First-principles data

orthorhombic SrMgH4 [Cmc2_1] by DFT-HSE06 → computed direct gap E_g^dir 4.26 eV
Ge11Si3 [R3] by DFT-HSE06 → computed direct gap E_g^dir 1.61 eV
monoclinic BiHgSbS4 [Cm] by DFT-HSE06 → computed direct gap E_g^dir 1.52 eV
monoclinic TbInTa2O8 [P2] by DFT-HSE06 (remark: 4f levels left out) → computed direct gap E_g^dir 5.29 eV
monoclinic K3RhCl6 [P2_1/c] by DFT-HSE06 → computed direct gap E_g^dir 3.59 eV
orthorhombic Pt2TeIBr [Imm2] by DFT-HSE06 → computed direct gap E_g^dir 1.71 eV
monoclinic K2CuNbS4 [C2] by DFT-HSE06 → computed direct gap E_g^dir 3.00 eV
orthorhombic KAsO2 (potassium arsenite) [Pbcm] by DFT-HSE06 → computed direct gap E_g^dir 5.21 eV
monoclinic RaGeO3 [C2/c] by DFT-HSE06 → computed direct gap E_g^dir 5.15 eV
orthorhombic Na4TiSe4 [Pnma] by DFT-HSE06 → computed direct gap E_g^dir 3.13 eV
monoclinic MoO2Cl2 (molybdenum(VI) dichloride dioxide) [Cc] by DFT-HSE06 → computed direct gap E_g^dir 3.25 eV
rhombohedral Ba5CaC12O12N12 [R32] by DFT-HSE06 → computed direct gap E_g^dir 5.90 eV
monoclinic BaSbS3 [P2_1/c] by DFT-HSE06 → computed direct gap E_g^dir 2.85 eV
tetragonal LiAgCl2 [P4/mmm] by r²SCAN+rVV10 → computed direct gap E_g^dir 4.23 eV
rhombohedral Cs2RbBiCl6 [R-3] by DFT-HSE06 → computed direct gap E_g^dir 5.02 eV
tetragonal LiAlF4 (lithium tetrafluoroaluminate) [I-4] by DFT-HSE06 → computed direct gap E_g^dir 9.35 eV
monoclinic Sr2VN3 [C2/c] by DFT-HSE06 → computed direct gap E_g^dir 2.59 eV
zincblende zinc sulphide [F-43m] by DFT-HSE06 → computed direct gap E_g^dir 3.28 eV, theoretical density 4.05 g/cc, energy relative to competing phases -604 meV/atom [lab value: band gap = 3.68 eV (zincblende, 300 K), density = 4.08 g/cm³ (cubic)]
monoclinic Rb2W4O13 [P2] by DFT-HSE06 → computed direct gap E_g^dir 3.97 eV, computed band gap with SOC 3.28 eV
monoclinic Cs2Zr2O5 [C2/m] by DFT-HSE06 → computed direct gap E_g^dir 5.59 eV
Tl2Cu2TiTe4 [C222] by DFT-HSE06 → computed direct gap E_g^dir 1.41 eV
orthorhombic In2PO2N [Cmc2_1] by DFT-HSE06 → computed direct gap E_g^dir 1.26 eV
monoclinic PtP2I2 [P2_1/c] by r²SCAN+rVV10 → computed direct gap E_g^dir 1.55 eV
Rb2CaO2 [Ibam] by DFT-HSE06 → computed direct gap E_g^dir 3.71 eV
cubic caesium niobate by DFT-HSE06 → computed direct gap E_g^dir 2.48 eV
monoclinic Tl2Ti4O9 [C2/m] by DFT-HSE06 → computed direct gap E_g^dir 4.20 eV, computed band gap with SOC 3.89 eV
Mo2CClF [P3m1] by DFT-HSE06 → computed direct gap E_g^dir 0.89 eV
cubic Tl3NbS4 [I-43m] by DFT-HSE06 → computed direct gap E_g^dir 3.13 eV [lab value: optical gap = 2.5 eV (optical transmittance edge)]
orthorhombic Ca2HgAsP [Cmc2_1] by DFT-HSE06 → computed direct gap E_g^dir 1.11 eV, theoretical density 5.21 g/cc, energy relative to competing phases 9 meV/atom
Te7O12F4 [C2] by DFT-HSE06 → computed direct gap E_g^dir 4.43 eV, computed band gap with SOC 4.25 eV
orthorhombic LiAuSe [Cmme] by DFT-HSE06 → computed direct gap E_g^dir 2.65 eV
monoclinic Li2MoO4·H2O [P2_1] by DFT-PBEsol → computed direct gap E_g^dir 4.65 eV